{"compound": "m-phase HfO2(001) on an amorphous SiO2 layer", "system": "Si atom (bonded to 4 O at 1.57 to 1.88 Å; 1.7 Å from the defect's centre; 3.8 Å into the amorphous SiO2 from the interface) at an O vacancy (charge +2; 4.6 Å into the amorphous SiO2 from the interface) in a stack", "method": "PBEsol ΔSCF on HSE06 geometries", "remark": "atoms' shifts narrowly missed their lab check; one small model of the interface; a final state kept from drawing electrons into an empty level; the frozen core made Si's shifts 12% too large in test molecules", "final-state (screening) part of the Si 2p shift (relative to the mean line inside the amorphous SiO2 without the defect) [eV]": -0.27}
{"compound": "coherent epitaxial Si0.75Ge0.25 film on Si(001)", "system": "Si atom (bonded to 3 Si at 2.35 to 2.40 Å; 2.1 Å from the defect's centre; 7.6 Å into the Si from the other interface) at a Si vacancy (charge -1; spin moment 1 μB; 7.5 Å into the Si from the interface) in a stack", "method": "PBEsol ΔSCF on HSE06 geometries", "remark": "atoms' shifts narrowly missed their lab check; one small model of the interface; includes a move of the unpaired electrons, which photoemission may not show; the frozen core made Si's shifts 12% too large in test molecules; includes this model's interface dipole", "final-state (screening) part of the Si 2p shift (relative to the mean line inside the Si0.75Ge0.25 without the defect) [eV]": -0.40}